Computed values

ωB97M-V/SMD//B3LYP-D4 run on Si–O bond-breaking reaction of the HF2⁻ anion with the tin silicate cluster Si(OH)3-OSn(OH)3 in water, 3 further explicit waters, etchant at 1 mol/L, associative path (remark: this method missed its lab check; includes the metal's uptake of water; the metal may hold too few waters; forms with a further bridge, which can be much lower, were left out) finished: electronic energy of the reactant complex relative to the separated reactants = -140.8 kJ/mol, electronic energy of the first transition state relative to the separated reactants (Si-F forms) = -95.2 kJ/mol, electronic energy of the first intermediate relative to the separated reactants (adduct) = -109.9 kJ/mol, electronic energy of the second transition state relative to the separated reactants (H transfer) = -106.7 kJ/mol, electronic energy of the second intermediate relative to the separated reactants (adduct) = -110.7 kJ/mol, electronic energy of the third transition state relative to the separated reactants (3 H transfers) = -79.3 kJ/mol
HSE06 run on HfO2/SiO2 on Si(001) (model 2), Si atom (bonded to 4 O at 1.60 to 1.64 Å; 2.1 Å into the amorphous SiO2 from the SiO2/HfO2 interface nearest the channel's lower face) in a stack (remark: one small model of the interface) finished: intrinsic-atomic-orbital (IAO) charge of Si (ground state) = 1.82 e
harmonic transition-state theory on r²SCAN+rVV10//rev-vdW-DF2 run on Al(N(CH3)2)F* → AlF* + N(CH3)2* on the Al/Ni-terminated NiAl(110) surface (remark: the same calculation in rev-vdW-DF2 missed its lab check on barriers) finished: log10 of the forward rate constant in s⁻¹ (200 °C) = 1.5, log10 of the forward rate constant in s⁻¹ (300 °C) = 3.4, log10 of the forward rate constant in s⁻¹ (400 °C) = 4.8, log10 of the backward rate constant in s⁻¹ (300 °C, per site at unit coverages) = 11.2
r²SCAN+rVV10 run on polar orthorhombic (Pca21) HfO2 with Al on 3.12% of the cation sites and Ta on 3.12% of the cation sites, stress-free, one quasi-random Hf30AlTaO64 cell finished: mean static permittivity (at fixed strain) = 21.5, static permittivity along the long axis a (at fixed strain) = 18.9, static permittivity along b (at fixed strain) = 23.3, static permittivity along the polar axis c (at fixed strain) = 22.2
r2SCAN run on O interstitial in amorphous Ga-Zn-O (Ga:Zn = 2:1), charge 0, as a peroxide ion, with O bonded to Ga at 1.92 Å, Zn at 1.96 Å, and O bonded to Ga at 1.87 Å (remark: a learned potential made the glass; the holes would rather be in the valence band) finished: O-O bond length = 1.459 Å, highest harmonic wavenumber of the defect's atoms, with the host held = 939 cm-1, mean Bader charge of that O = -0.69 e
HSE06-D3//r²SCAN+rVV10 run on WCl5 adsorbed on hydroxylated α-Al2O3(0001), with 15.3 bridging OH per nm², coverage 0.73 per nm², intact (remark: not checked against measurements; at best metastable, as a reacted form is lower in r2SCAN+rVV10; a bond of the surface opens) finished: adsorption energy (negative if bound) = -1.55 eV
r²SCAN-D4//ωB97X-D3(BJ) run on gaseous Si(tBu)F3, name: (tert-butyl)trifluorosilane (remark: not checked against measurements) finished: vertical ionization energy = 10.47 eV, adiabatic ionization energy = 9.49 eV
harmonic transition-state theory on rev-vdW-DF2 run on *CH3CH + *O → *CH2CH + *OH on Mo(111) (remark: this method missed its lab check on barriers) finished: log10 of the forward rate constant in s⁻¹ (200 °C, per site at unit coverages) = 3.0, log10 of the forward rate constant in s⁻¹ (300 °C, per site at unit coverages) = 4.5, log10 of the forward rate constant in s⁻¹ (400 °C, per site at unit coverages) = 5.6, log10 of the backward rate constant in s⁻¹ (300 °C, per site at unit coverages) = 6.8
HSE06 (partly with r²SCAN force constants) + T-matrix and Boltzmann transport run on AlN, C replacing N, neutral, 1 unpaired electron, 1e20 defects/cm³, averaged over directions (remark: the same calculation in r2SCAN missed its lab check; leaves out scattering by the defect's spin or reorientation; from a small supercell, whose images affect the defect strongly) finished: lattice thermal conductivity at 200 K = 210 W/(m K), lattice thermal conductivity at 400 K = 120 W/(m K), lattice thermal conductivity at 600 K = 85.3 W/(m K)
HISS run on ZnGaInO4 [P2/m], vanadium replacing Ga, with its cations ordered, net spin 0 μB at charge +2 and 1 μB at charge +1 (remark: such values missed their lab check) finished: relaxation energy (charge +2, from the geometry of charge +1) = 1.24 eV, Huang Rhys factor (charge +2, from the geometry of charge +1) = 29, effective phonon energy (charge +2, along the +2/+1 configuration coordinate) = 38 meV, relaxation energy (charge +1, from the geometry of charge +2) = 1.37 eV, Huang Rhys factor (charge +1, from the geometry of charge +2) = 34, effective phonon energy (charge +1, along the +2/+1 configuration coordinate) = 36 meV
PBE0-D3(BJ)//ωB97X-D3(BJ) run on the gas-phase dissociative ionization e⁻ + MeCH=NH → CH3CHN⁺ (rearranged) + H + 2 e⁻, parent molecule: ethanimine finished: thermochemical threshold energy at 0 K = 10.21 eV
r²SCAN+rVV10//rev-vdW-DF2 run on Langmuir–Hinshelwood reaction between Al(N(CH3)2)3* and Ti(CH3)Cl3* giving Al(N(CH3)2)3Cl* and Ti(CH3)Cl2* on an Al-terminated γ-TiAl(110) slab (remark: this method puts whole depositions too far uphill; the energy of spin polarization is rev-vdW-DF2's; the slab's lower magnetic state isn't used) finished: reaction energy (each species adsorbed separately) = 0.42 eV
HSE06 (partly with r²SCAN force constants) + T-matrix and Boltzmann transport run on diamond-cubic Ge [Fd-3m], Au on Ge's site, charge -1, no free-carrier scattering, 1e20 defects/cm³ (remark: the same calculation in r2SCAN missed its lab check on dopants that give free carriers; rough, as its electronic state depends on the k-points; the force constants are rough) finished: mean phonon-defect scattering rate from the force-constant change alone (0.5 THz) = 0.46 ns⁻¹, mean phonon-defect scattering rate from the force-constant change alone (1 THz) = 18 ns⁻¹, mean phonon-defect scattering rate from the force-constant change alone (1.5 THz) = 180 ns⁻¹, mean phonon-defect scattering rate from the force-constant change alone (2 THz) = 120 ns⁻¹, mean phonon-defect scattering rate from the force-constant change alone (3 THz) = 71 ns⁻¹, mean phonon-defect scattering rate from the force-constant change alone (4 THz) = 21 ns⁻¹
r2SCAN run on diffusion of the Co self-interstitial in bulk B20 CoSi (remark: this method missed its lab check; not relaxed in its magnetic state) finished: migration barrier = 1.40 eV
PBEsol run on antipolar orthorhombic (Pbca) Hf0.5Zr0.5O2 with Y on 6.25% of the cation sites and compensating vacancies on 1.56% of the O sites, clamped to the polar phase's (001) plane at +2% biaxial strain, in its own lowest orientation, one quasi-random Hf15Zr15Y2O63 cell (remark: not checked against measurements) finished: energy relative to the polar Pca21 film = -19.4 meV per formula unit
ωB97X-D3(BJ) run on bimolecular gas-phase exchange RhCl(CO)2 + AlI3 → RhI(CO)2 + AlClI2 finished: Rh-I distance (new bond in the first product) = 2.53 Å, Rh-I Mayer bond order (new bond in the first product) = 0.92, Hirshfeld charge on the Rh in the first product = 0.21 e
RPBE//rev-vdW-DF2 run on the reaction Ru(CH3C(CH2)CC(CH2)CH3)(EtCp)* → Ru(EtCp)* + CH3C(CH2)CC(CH2)CH3* on Ru(10-11) (remark: this method puts whole depositions too far uphill) finished: reaction energy (each species adsorbed separately) = -1.15 eV
RPBE-D3//r²SCAN+rVV10 run on OH* on β-Ga2O3(010) fluorinated with 2.9 on-top and 8.7 bridging F per nm², coverage 0.73 per nm², intact (remark: not checked against measurements; the surface is metastable, as it has a lower form) finished: adsorption energy (negative if bound) = -1.09 eV
HSE06 ΔSCF on r²SCAN+rVV10 geometries run on NH2/NH-terminated β-Si3N4(0001) with 6.0 NH2 nm⁻² and 6.0 NH nm⁻², surface N atom (bonded to H and Si, and to Hf of the adsorbate; 0.1 Å above the adsorbate-free surface's top heavy atom; one of 2 alike) beside the adsorbed product of the step N-H* + N-Hf(NMe2)3* → (N)2Hf(NMe2)2* + HNMe2 (earlier: Hf(NMe2)4 binds at N-H and loses NMe2 as HNMe2), coverage 0.67 per nm² (remark: its lab check passed, but had no case like this; the product may have lower forms) finished: core-level N 1s binding energy (from the vacuum level of the adsorbate-free surface, calibrated to one measured line) = 400.64 eV, core-level N 1s binding-energy shift (relative to the substrate's own line) = 0.20 eV
LAK + Landauer transport run on hcp Re(0001)–bcc Mo(110) contact, listed from the bottom up, matched at 15:14 surface cells, strained by up to 0.7%, each crystal's close-packed rows turned from the last one's by 11° (remark: the same calculation in r2SCAN missed its lab check; an idealized interface) finished: specific resistance = 0.877 fΩ m², mean electron reflection probability (incident from the lower Re) = 59.1 %, mean electron reflection probability (incident from the upper Mo) = 46.0 %, Landauer conductance per area = 0.5995 ×10¹⁵ S/m²
a collision-limit estimate on ωB97M-V//PBE0-D3(BJ) run on gas-phase reaction AlMe2(SMe) → AlMe2 + SMe (remark: not checked against measurements) finished: log10 of an upper bound on the high-pressure rate constant in s⁻¹ (200 °C) = -25.4, log10 of an upper bound on the high-pressure rate constant in s⁻¹ (300 °C) = -17.9, log10 of an upper bound on the high-pressure rate constant in s⁻¹ (400 °C) = -12.6
harmonic transition-state theory on rev-vdW-DF2 run on dissociation of adsorbed SiCl2F into SiCl2* and F* on Si-terminated TaSi2(10-12) (remark: this method missed its lab check on barriers; the saddle has no imaginary mode on a rigid slab) finished: log10 of the forward rate constant in s⁻¹ (200 °C) = 10.0, log10 of the forward rate constant in s⁻¹ (300 °C) = 10.4, log10 of the forward rate constant in s⁻¹ (400 °C) = 10.7
r²SCAN+rVV10 run on interstitial Ni inside the layer in free-standing monolayer 1T-PtSe2 (remark: the same atoms are lower as another defect; such values missed their lab check) finished: transition level above valence band (+1/0) = 0.05 eV, transition level below conduction band (+1/0) = 1.53 eV, transition level relative to the vacuum level (+1/0) = -5.90 eV
ωB97M-V//ωB97X-D3(BJ) run on CClBr3⁺(g) dissociating from its rearranged geometry to CBr3(g) and Cl⁺(g) (remark: not checked against measurements; the ion is at best metastable) finished: dissociation energy at 0 K = 5.81 eV
r2SCAN run on H at the Σ5 (001) twist grain boundary in fcc Ir, one solute atom per 0.74 nm² (remark: this method missed its lab check) finished: segregation energy from an interstitial site in bulk Ir (negative if bound) (most stable site) = -0.73 eV
PBEsol + spin-orbit coupling + Landauer transport run on Σ5 (001) twist grain boundary in rock-salt TaC (remark: the same calculation in r2SCAN missed its lab check on pure metals' clean boundaries) finished: specific resistance = 2.14 fΩ m², mean electron reflection probability = 66.7 %, Landauer conductance per area = 0.3122 ×10¹⁵ S/m²
optB88-vdW//rev-vdW-DF2 run on the reaction CH3C(C)CH2* → CH3C(C)CH* + H* on W(110) (remark: not checked against measurements) finished: reaction energy (each species adsorbed separately) = -0.49 eV
ωB97M-V//ωB97X-D3(BJ) run on gas-phase dissociation CH2=C=CH2 → CH2C≡CH + H, parent molecule: allene (remark: not checked against measurements) finished: bond dissociation energy at 0 K = 3.88 eV
PBE0-D3(BJ)//ωB97X-D3(BJ) run on formation of the AlH2⁺/H⁻ ion pair in electron collisions with free AlH3 molecules (remark: not checked against measurements) finished: thermochemical threshold energy at 0 K = 10.01 eV
RPBE on rescaled rev-vdW-DF2 geometries run on single In-for-Ti substitution 1.0 Å under the terminating Si plane of C54 TiSi2(111), axes a < b < c, In relaxes off the site (remark: the same calculation in rev-vdW-DF2 missed its lab check on pure metals; the clean surface is partly reconstructed) finished: substitution energy (In taken from gaseous InH3 minus 3/2 H2, Ti returned to solid Ti) = 0.30 eV, segregation energy (from the like site 4.7 Å deep, negative if this site is favored) = -2.20 eV
HSE06 ΔSCF on r²SCAN+rVV10 geometries run on Si(100)-(2×1):H with H–Si–Si–H dimers, C atom (in C5H3F6O2; bonded to H and 2 C) of reacted hexafluoroacetylacetone (enol) (turned into C5H3F6O2 (with H from the slab, on Si)), coverage 0.85 per nm² (remark: not checked against measurements; other products may be lower) finished: core-level C 1s binding-energy shift (relative to C bonded to H and 2 C in gaseous Hhfac) = -2.30 eV
a mean-field microkinetic model on r²SCAN+rVV10//rev-vdW-DF2 (worse than guessing on published processes) run on Rh thermal ALD on Rh(111) with Rh(CH2CHCH2)3 as the precursor and (CH3)3CNH2 as the co-reactant, doses: 10 Pa for 2 s then 100 Pa for 10 s, with 5 s purges (remark: this model missed its lab check; the model has no sink for the precursor's carbon, so any that stays limits growth; the slab's lower magnetic state isn't used; no growth of Rh, with solid C favoured; that may be false, as this functional puts deposition too far uphill) finished: net Rh growth per cycle (100 °C) = 0.00 atoms/nm², net Rh growth per cycle (200 °C) = 0.00 atoms/nm², net Rh growth per cycle (300 °C) = 0.00 atoms/nm²